an isolated pair of neutral Na and Ba atoms, lowest electronic state found, relative to the separate atoms | scalar-relativistic CCSD(T) (remark: not checked against measurements) | interaction energy at a separation of 0.5 Å: 1157.8 eV | interaction energy at a separation of 0.6 Å: 687.5 eV | interaction energy at a separation of 0.7 Å: 423.0 eV | interaction energy at a separation of 0.8 Å: 261.3 eV | interaction energy at a separation of 0.9 Å: 165.8 eV | interaction energy at a separation of 1 Å: 109.8 eV